At the DFT-HSE06 level, Al1 S3 Y1 (No. 15) shows a calculated band gap of 3.4 eV.